Calculated properties

When famatinite-type In<sub>0.25</sub>Ga<sub>0.75</sub>N is calculated with r²SCAN+rVV10 (remark: doubtful: it includes the strain energy of another functional's geometry), the formation enthalpy is -0.54 eV/atom.
We ran HSE on Zn<sub>2</sub>Pd<sub>9</sub>W in P4/mmm, No. 123 and found that its near-Fermi-level density of states (DOS, window half-width ≈ 0.4 eV) is 0.404 states/eV per atom.
When Sn<sub>3</sub>Nb<sub>4</sub> (101) in I4/mmm, No. 139 (7.0 Å thick film) is calculated with HISS, the near-Fermi-level density of states (DOS, window half-width ≈ 0.2 eV) is 0.421 states/eV per atom.
When NbTiPb<sub>2</sub>O<sub>6</sub> in Fm-3m, No. 225 is calculated with rVV10, the near-Fermi-level density of states (DOS, window half-width ≈ 0.4 eV) is 0.282 states/eV per atom.
We ran r²SCAN on NiCa<sub>2</sub> (100) in Cmcm, No. 63 (8.3 Å thick film) and found that its E<sub>vac</sub> − E<sub>F</sub> is 2.75 eV.
We ran r²SCAN on Ga<sub>4</sub>InNAs<sub>4</sub> (010) in Cm, No. 8 (7.8 Å thick film) and found that its mean nearest-neighbor separation is 2.246 Å, its film thickness t from the outermost nuclear positions is 6.849 Å and its shortest interatomic distance is 1.875 Å.
When a substitutional Cu impurity at the Ta site in TaSi<sub>2</sub> in P3<sub>2</sub>12, No. 153 (substitution level 1/9) is calculated with GGA-PBEsol, the near-Fermi-level density of states (DOS, window half-width ≈ 0.4 eV) is 0.293 states/eV per atom.
We ran HSE on PdIrSi<sub>2</sub> (010) in Pmc2<sub>1</sub>, No. 26 (6.1 Å thick film) and found that its theoretical band gap E<sub>g</sub> is 0.00 eV.
We ran r²SCAN on a substitutional As impurity at the Se site (site 2 of 4) in Cd<sub>5</sub>PbSe<sub>6</sub> in R3, No. 146 (substitution level 1/24) and found that its substitution energy E<sub>sub</sub> is 1.83 eV.
We ran r²SCAN on Al<sub>2</sub>Ga<sub>5</sub>Zn<sub>4</sub> (100) in C2/m, No. 12 (10.4 Å thick film) and found that its near-Fermi-level density of states (DOS, window half-width ≈ 0.2 eV) is 0.305 states/eV per atom.
We ran r²SCAN on Zn<sub>2</sub>HgSSe<sub>2</sub> (010) in Cm, No. 8 (6.0 Å thick film) and found that its E<sub>vac</sub> − E<sub>CBM</sub> is 4.00 eV.
We ran r²SCAN on CoZrBC (100) in P4/nmm, No. 129 (8.4 Å thick film) and found that its E<sub>vac</sub> − E<sub>F</sub> is 4.32 eV.